1. Ba$_{2}$MgO$_{6}$Se in Fm$\bar{3}$m: OFR2 median optical transition energy 9.078 eV
2. PZO in R$\bar{3}$c: HSE06+BSE median optical transition energy 5.952 eV
3. ordered Hf$_{0.5}$Zr$_{0.5}$SiC$_{2}$ in P3m1, biaxial ε$_{∥}$ = +1.5%, (0001) plane: PBEsol median optical transition energy 3.260 eV, strain-induced change in total energy 5.636 meV atom⁻¹, average of the two in-plane principal stresses (tension taken as positive) 4.540 GPa
4. BeHg$_{3}$SeTe$_{3}$ in Amm2, under 2 GPa pressure: TASK median optical transition energy 3.900 eV